Calculated properties

With GLLB-SC, we obtain for InGaP2 (P3m1) (+0.75% biaxial strain in the (0001) plane) a hole mass (harmonic mean over directions) of 0.243 m_e.

Calculations on K2ReF6 (P-3m1, No. 164) with OFR2 yield a net magnetic moment of 0.3 μB/atom.